Simulation summary

Task: estimate the harmonic transition-state theory on RPBE//rev-vdW-DF2 result for SiH4* dissociating to SiH3* + H* on Ni/Si-terminated NiSi(111) at 0.6 iPr-dad/nm² (1.54 nm² cell, iPr-dad: 1,4-diisopropyl-1,4-diazabutadiene).
Answer: log10 of the reverse rate coefficient in s⁻¹ per surface site at 300 °C, for unit coverages of the reacting species -0.6 and base-10 logarithm of the reaction probability per incident gas molecule at 300 °C, if not blocked by the layer -6.7

Task: estimate the DD-r²SCAN result for Al on Si's site next to interstitial H in α-quartz SiO2 [P3221] (net spin 1 μB at charge -1 and 0 μB at charge -2) (remark: one charge is never the lowest (negative U); the pair isn't bound at some charges).
Answer: (−2/−1) double acceptor level above the valence band 7.77 eV and (−2/−1) double acceptor level below the conduction band 2.81 eV

Task: estimate the RPBE at r²SCAN's lattice result for aluminum substituting for hafnium in ordered Hf0.5Zr0.5O2 [Pc, no. 7] (orthorhombic (polar), alternately stacked (001) planes of Hf and Zr, defect charge -1, C1 point symmetry).
Answer: mean Al–O distance over 3 neighbors of the defect Al atom in a 96-site cell with one k-point 1.933 Å

Task: estimate the DFT-r2SCAN result for an O atom (bonded to 1 In and 2 Ga; 1.81 Å from the defect) at an O vacancy (charge 0; the missing O was bonded to 3 Ga; nearest metals Ga at 2.2 Å, Ga at 2.3 Å, Ga at 2.3 Å, Zn at 2.8 Å and Ga at 3.1 Å) in amorphous mixed oxide of indium, gallium and zinc in the atomic proportions 1:4:1 (remark: not checked against measurements; a learned potential made the glass; includes a lasting rearrangement of the glass; with the core hole its sign may differ).
Answer: initial-state O 1s core-level shift (CLS) from the mean O binding energy in the defect-free film 0.26 eV and O 1s BE shift (initial state only, same atom, defective minus pristine) 0.36 eV

Task: estimate the HSE06 on r²SCAN+rVV10 geometries result for Mg-doped rocksalt ZnS with 8.33% of the cation sites substituted (zero stress, one Zn44Mg4S48 special quasirandom structure (SQS)) (remark: the same calculation in r2SCAN+rVV10 missed its lab check).
Answer: energy above the wurtzite phase 572.0 meV per formula unit

Q: What does PBEsol on HSE06 geometries give for ruthenium substituting for aluminum in alpha-aluminum oxide [R-3c, no. 167] (spin-1 center in the +1 charge state, symmetry close to C1)?
A: The sum of Al atomic spin populations is 0.04 electrons, the sum of O atomic spin populations is 0.55 electrons and the sum of Ru atomic spin populations is 1.41 electrons.

Q: What does RPBE//rev-vdW-DF2 give for the reaction CoCp(CO)2* → CoCp(CO)* + CO* on Si-terminated CoSi2(111) precovered with 2.0 (Cp) per nm² (1.49 nm² cell) (remark: the layer rearranges into a higher form than its reference, and a lower one may exist; the search may have missed a lower arrangement of the layer; the reactant is unbound in this method, so this means little)?
A: The barrier height from the adsorbed reactant to the transition state is 0.53 eV.

Task: estimate the DFT-HSE06 result for nitrogen at an interstitial site next to titanium substituting for hafnium in monoclinic hafnia (M_tot = 0 μ_B at q = +3, M_tot = 1 μ_B at q = +2, metastable state at q = +2) (remark: it has rearranged away from the named sites).
Answer: generalised configuration coordinate offset ΔQ between the +3 and +2 charge states 1.94 amu^½ Å and largest shift in atomic position between the relaxed +3 and +2 charge states 0.14 Å

Q: What does rev-vdW-DF2 give for the reaction Ir(Me-amd)(CO)2* → Ir(CH3NC(CH3)NCH2)(CO)2* + H* on Ir(111) precovered with 1.9 Me-amd per nm² (1.61 nm² cell, Me-amd: N,N'-dimethylacetamidinate)?
A: The r(C···H) of the scissile bond in the transition structure is 1.74 Å, the ν_imag of the transition state (magnitude, slab frozen) is 253 1/cm, the net Bader charge of the adsorbate at the transition state is -0.55 e and the ZPVE correction to the forward barrier height is -0.14 eV.

Q: What does ωB97M-V/SMD//B3LYP-D4 give for the H3O⁺-assisted cleavage of the Si–N bond of Si(NHSiH3)2(NH2)-NH2 (a Si3N4 model cluster) by H3PO4 in water (explicit solvation by 3 extra waters, 1 molar etchant in preassociated form, associative channel) (remark: this method missed its lab check; ωB97M-V's Si-N barriers are far below those from measured etch rates)?
A: The Gibbs free energy barrier at 25 °C (largest rise from the reactants or any preceding minimum) is 24.7 kJ mol⁻¹ and the log10 of the per-bond transition state theory rate in s⁻¹ at 25 °C with 1 M preformed etchant complex is 8.5.

Q: What does HISS give for the S_N substitutional at a three-Ga-backed N dangling-bond site near a SiO2/polar-face GaN interface (1.1 Å deep in GaN, interface 2, N-face (000-1) GaN/SiO2) (remark: one site in one model; shallow levels aren't counted; the carrier is trapped on other atoms nearby)?
A: The preferred charge state in the p-type limit (Fermi level at the GaN VBM) is 1 e and the stable charge state at the CBM of GaN is 0.00 e.

Q: What does RPBE on rescaled r²SCAN geometries give for carbon at an interstitial site in hexagonal tantalum disilicide [P6222, no. 180] (lowest-energy site, C coordinated by 2 Si and 1 Ta, C referenced to diamond) (remark: not checked against measurements)?
A: The heat of solution without zero-point correction is 3.27 eV.

Task: estimate the PBEsol ΔSCF on r²SCAN+rVV10 geometries result for a surface Ti atom (bonded to 5 N, and to N of the adsorbate; 0.1 Å below the adsorbate-free surface's top heavy atom) beside intact adsorbed SiH3(NMe2) on bare TiN(100) (coverage 0.86 per nm²) (remark: its lab check passed, but had no case like this; its calibration, in a metal, may not carry over).
Answer: Ti 2p3/2 core-level binding energy (CLBE, Fermi-level reference, aligned to one measured peak) 454.77 eV

Task: estimate the DFT-HSE06 result for nitrogen substituting for carbon next to magnesium substituting for silicon in 4H-silicon carbide (4H polytype, charge +1, spin 1, on the hexagonal site of C and the quasi-cubic site of Si, about Cs symmetry, nucleus: Si with 4 C at 1.85 to 1.88 Å, 1.85 Å from the atom with the most spin, mean of 2 alike, the higher in isotropic coupling's size of 2 such).
Answer: integrated spin magnetization in the atom's Voronoi volume -0.002 electrons, PAW-sphere s spin population of the atom -0.003 electrons, PAW-sphere p spin population of the atom -0.006 electrons and atomic d spin population ρ_d (PAW sphere) 0.007 electrons

Task: estimate the r²SCAN+rVV10 result for the reaction C=C + HBr → C(Br)-CH of one molecule with one C=C bond in a-C:H (36 at.% H, C96H54) (at one 1.34 Å bond picked as typical, with the attacked C bonded to 1 H and 2 C, and the double bond's other C to 3 C at angles of 113° and 127° to the bond, in the product) (remark: the glass is a bond-switching model).
Answer: distance from the attacked C to the double bond's other C 1.52 Å, distance between the attacked C and the Br of the molecule 1.95 Å, distance d(Br–H) between the molecule's Br and the H being transferred 2.35 Å and distance from the double bond's other C to the transferred H 1.08 Å

Task: estimate the G0W0@r²SCAN + r²SCAN relaxation energies result for tantalum substituting for scandium in C-type scandia (at the 24d position, 6 × O at ⟨d⟩ = 2.12 Å) (remark: spin-orbit coupling matters here, and is left out; less sure for a partly filled d or f shell; a charge may not be stable; the host's gap may be too narrow; not converged with the cell's size; not checked against measurements).
Answer: (+1/+2) double donor level above the valence band 5.07 eV and (0/+1) donor level above the valence band 4.92 eV

Task: estimate the DFT-r2SCAN result for a Ga atom (neighbours O at 1.95, 1.95, 1.96 and 1.99 Å; H at 1.69 Å; nearest metal Ga at 2.67 Å; 1.69 Å from the defect) at an O vacancy with one H 2.0 Å away (charge -1; as H on metal; the missing O was bonded to 2 Ga and 2 Zn; the metals nearest to the vacant site are Ga at 1.5 Å, Zn at 1.6 Å, Ga at 2.0 Å, Zn at 2.7 Å and Zn at 2.8 Å) in gallium zinc oxide (amorphous, 2 Ga per 1 Zn) (remark: such values missed their lab check; a learned potential made the glass; metals trap two of the electrons).
Answer: ⁷¹Ga QCC (C_Q) 17.7 MHz and quadrupolar asymmetry parameter η_Q 0.44

Task: estimate the HSE06-D3(BJ)//r²SCAN+rVV10 result for the etch step Cl2(g) → Cl (held as an anion, near the surface but with no covalent bond to it) + Cl (on the site's own Si and its neighbour Si), with the surface's Si-Si (the named bond) parted (the first reaction of Cl2 near the Si-Si dimer bond of (*Si)2(*SiCl)SiCl; biaxially strained by -2%) on (2×1)-reconstructed Si(100) surface with each dimer atom capped by a single Cl (computational cell spanning 1.14 nm² in the surface plane) (remark: its k-points omit Γ, so the gap may be too wide).
Answer: theoretical initial thin-slab band gap including surface states 1.89 eV, slab valence band maximum (VBM) including surface states, relative to vacuum, before reaction -6.32 eV, energy of the lowest unoccupied state of the initial slab, referenced to vacuum -4.43 eV, theoretical electronic band gap of the thin slab in the transition structure, with surface states included 1.57 eV and theoretical E_g of the thin slab with adsorbed products, surface states included 1.30 eV

Q: What does DFT-HSE06 give for vanadium substituting for antimony in stibnite antimony sulfide [Pnma, no. 62] (Wyckoff position 4c, coordinated by 5 S at an average distance of 2.70 Å) (remark: less sure for a partly filled d or f shell; a charge may not be stable; this method missed its lab check)?
A: The (+1/+2) double donor level above the valence band is 0.02 eV, the (+1/+2) double donor level below the conduction band is 1.81 eV, the (−3/−1) transition level above the valence band is 1.59 eV and the (−3/−1) transition level below the conduction band is 0.25 eV.

Q: What does LAK on r²SCAN geometries give for a Zn atom (bonded to 4 O at 1.93 to 2.03 Å) in amorphous mixed oxide of indium, gallium and zinc in the atomic proportions 5:1:3 (defect-free quenched configuration #6) (remark: such values missed their lab check; a learned potential made the glass)?
A: The ⁶⁷Zn quadrupole coupling constant (C_Q) is -13.7 MHz.

Task: estimate the r²SCAN on r²SCAN+rVV10 geometries result for an O atom (in C4CoO4; bonded to C; O-C 1.16 Å; one of 6 alike) of reacted Co2(CO)8 (split into 2 × C4CoO4 (on Cu)) on uncovered (111) face of copper (at a coverage of 1.14/nm²) (remark: other products may be lower).
Answer: ground-state Bader charge of O -1.14 e, final-state partial charge on O from Bader analysis, including the charge of the core hole -0.75 e and Bader electron gain ΔN of the adsorbate in response to core ionization (overestimates the transferred charge) 0.87

Q: What does transition-state theory with Eckart tunneling on PBE0-D3(BJ)//ωB97X-D3(BJ) give for the reaction of Ta(CH3)3Cl2 with HBr to form Ta(CH3)3BrCl and HCl in the gas phase (remark: the same calculation in ωB97M-V missed its lab check on rates)?
A: The common logarithm of the high-pressure limiting rate coefficient in cm³ molecule⁻¹ s⁻¹ at 100 °C is -20.1, the common logarithm of the high-pressure limiting rate coefficient in cm³ molecule⁻¹ s⁻¹ at 200 °C is -18.6, the common logarithm of the high-pressure limiting rate coefficient in cm³ molecule⁻¹ s⁻¹ at 300 °C is -17.7 and the common logarithm of the high-pressure limiting rate coefficient in cm³ molecule⁻¹ s⁻¹ at 400 °C is -17.0.

Task: estimate the HSE06 ΔSCF on r²SCAN geometries result for an In atom (with a share of the trapped electrons; neighbours O at 2.10, 2.17, 2.24 and 2.29 Å; nearest metal In at 2.92 Å; 1.67 Å from the defect) at an O vacancy with one H 4.1 Å away (charge -1; as H on metal; the missing O was bonded to 3 In and 1 Ga; the metals nearest to the vacant site are In at 1.6 Å, In at 1.7 Å, In at 2.5 Å, In at 3.3 Å and In at 3.4 Å) in amorphous mixed oxide of indium, gallium and zinc in the atomic proportions 4:1:1 (remark: not checked against measurements; a learned potential made the glass; it may ionize in a larger cell; metals trap two of the electrons, and in HSE06 such forms are almost never as stable as charge +1; without the cell's charged background, about 0.2 eV higher per unit of positive charge).
Answer: ΔBE(In 3d) relative to the In mean in the defect-free film -0.63 eV

Q: What does HSE06 on r²SCAN+rVV10 geometries give for a bilayer of H-WSTe (S-W-Te from the bottom) in AbA CaC stacking (anion positions in capital letters, lowest atomic plane first) (remark: not checked against measurements)?
A: The valence-band maximum (VBM) at Γ vs. vacuum above the slab is -3.182 eV, the layer 1 contribution to the VBM (layers counted from the bottom) is 98 %, the layer 2 contribution to the VBM (layers counted from the bottom) is 2 %, the E_CBM at K w.r.t. the vacuum above the top surface is -2.910 eV, the layer-projected weight of the conduction band minimum (CBM) on layer 1 from the bottom is 0.00 % and the layer-projected weight of the conduction band minimum (CBM) on layer 2 from the bottom is 100 %.

Task: estimate the binary-encounter-Bethe (BEB) theory on Hartree-Fock orbitals with an ωB97M-V threshold result for gaseous SePh2 (name: diphenylselenium) (remark: not checked against measurements).
Answer: electron-impact TICS at 50 eV 27.5 Å², electron-impact TICS at 70 eV 28.9 Å², electron-impact TICS at 100 eV 27.8 Å², electron-impact TICS at 200 eV 21.8 Å², electron-impact TICS at 500 eV 12.7 Å² and electron-impact TICS at 1000 eV 7.64 Å²

Q: What does ωB97X-D3(BJ) give for O + Si(CH3)4 → OH + Si(CH2)(CH3)3 (abstraction, gas phase)?
A: The r(C–H) of the reacting bond in the first reactant is 1.10 Å, the MBO(C–H) for the reacting bond in the first reactant is 0.93 and the Hirshfeld partial charge on C at the reaction center of the first reactant is -0.24 e.

Q: What does ωB97X-D3(BJ) give for the gas-phase protolysis Sc(N(CH3)2)3 + N2H4 → Sc(N(CH3)2)2(NH2NH) + HN(CH3)2?
A: The change in entropy from reactants to products at 298 K and 1 bar is 18.1 J/(mol K) and the ΔZPE_rxn is 0.9 kJ mol⁻¹.

Task: estimate the r²SCAN + Landauer transport result for solute Ru at the Σ11 (113) [1-10] symmetric tilt boundary of a bcc Mo bicrystal (solute in place of Mo, solute density per area 3.04 nm⁻²) (remark: this method missed its lab check on pure metals' clean boundaries; may not be converged).
Answer: increase in resistance-area product over the clean boundary 0.113 fΩ m², area-specific resistance 0.971 fΩ m², average probability of electron reflection 54.2 % and Landauer conductance per unit area 0.5588 ×10¹⁵ S/m²

Task: estimate the r²SCAN+rVV10 result for the band of the symmetric C-H stretch of CH3 bonded to Si (one mode per cell) at the reacting site after the step SiMe3* → SiMe2* + Me* (earlier: SiMe3(NMe2) dissociates at its bond to NMe2) on uncovered (0001) face of ruthenium (cell covering 1.0 square nanometres) (remark: the product may have lower forms).
Answer: ⟨d⟩ of the stretching bonds 1.095 Å and Cartesian interatomic force constant along the bond 29.9 eV/Å²

Task: estimate the r²SCAN+rVV10 result for HfO2:Ce (Pca2₁, Ce on 12.5% of cation sites) ((001) film, -2% biaxial strain, Hf28Ce4O64 SQS cell, homogeneous polarization switching with polar and spacer layers interchanged) (remark: not checked against measurements).
Answer: transition-state energy for polarization switching, relative to the initial polar state 61.5 meV per formula unit, energy of the polarization-reversed state with respect to the starting state, for a fixed dopant arrangement 8.2 meV per formula unit and ½ΔP on switching, c-axis component 54.0 μC/cm2

Task: estimate the HSE06 + a hydrogenic model with r²SCAN's band mass result for lithium at an interstitial site in tellurium-I (remark: an unsure finite-size correction; a lower state may be missing; spin-orbit coupling matters here, and is left out; this method missed its lab check).
Answer: (0/+1) donor level above the valence band 0.61 eV

Q: What does G0W0@ωB97X-D3(BJ)//ωB97X-D3(BJ) give for gaseous BH2(AsH3) (name: (arsine)dihydridoboron) (remark: not checked against measurements)?
A: The binding energy of occupied level 7, counted from the highest, with levels of like energy grouped is 16.1 eV, the binding energy of occupied level 8, counted from the highest, with levels of like energy grouped is 16.7 eV and the binding energy of occupied level 9, counted from the highest, with levels of like energy grouped is 22.1 eV.